diffusion of the Co vacancy along the coincidence interface of Si-terminated CoSi2(111) with Ru(0001), 7:13 surface unit cells, twist angle 5.2°, in-plane strain in Ru of 2% and 2% by r2SCAN (remark: this method missed its lab check; an idealized interface) -> segregation energy referenced to the identical defect in bulk CoSi2 (negative values favor segregation) -0.46 eV
diffusion of the Si vacancy along the coincidence interface of Si-terminated CoSi2(111) with two sheets of graphene, commensurate 3:7 surface cells, θ = 10.9°, ε(graphene) = 0.1%, 0.1% by rev-vdW-DF2 (remark: the same calculation in r2SCAN missed its lab check; an idealized interface) -> segregation energy referenced to the identical defect in bulk CoSi2 (negative values favor segregation) -0.72 eV
diffusion of the Si self-interstitial along the coincidence interface of Si-terminated CoSi2(111) with Ti(0001), 7:12 surface unit cells, twist angle 10.9°, in-plane strain in Ti of -2.2% and -2.2% by r2SCAN (remark: this method missed its lab check; an idealized interface; may depend on the cell's width; metastable, as the host can rebuild around the defect; the host has moments that may be an artifact; the defect probably lies lower away from the interface; not relaxed in its magnetic state; the defect's lowest form includes an antisite, and might come apart; the interface was relaxed in a higher electronic state) -> segregation energy referenced to the identical defect in bulk CoSi2 (negative values favor segregation) -1.34 eV
diffusion of the Si self-interstitial along the coincidence interface of Si-terminated CoSi2(111) with N-terminated WC-type TaN(0001), 7:12 supercell match, relative rotation 10.9°, with the strain (-2.2% and -2.2%) applied to TaN by r2SCAN (remark: this method missed its lab check; an idealized interface; the defect's lowest form includes an antisite, and might come apart; a lower structure may exist; the clean interface may be only metastable) -> segregation energy referenced to the identical defect in bulk CoSi2 (negative values favor segregation) -2.11 eV